Computed values

1. MgO (R-3m): DFT-r2SCAN mean Bader charge (Mg) 1.74 e, mean Bader charge (O) -1.74 e
2. CeBa2S4 (Pbam, No. 55): r2SCAN+rVV10 shifted to the HSE06 gap refractive index at long wavelengths 2.33, electronic permittivity 5.42, refractive index at 589 nm 2.55, birefringence at long wavelengths 0.076, birefringence at 589 nm 0.146, onset of direct absorption at 1 per μm 2.51 eV
3. YCeSe3 (Cmcm, No. 63): r2SCAN+rVV10 effective density of valence states at 300 K 2.5e+20 per cm³, distance to the next valence band of its spin 0.00 eV, distance to the valence top of the other spin 0.51 eV
4. Ga10NiLa2 (I4/mmm, No. 139): DFT-r2SCAN mean Bader charge (La) 1.45 e, mean Bader charge (Ni) -0.55 e, mean Bader charge (Ga) -0.24 e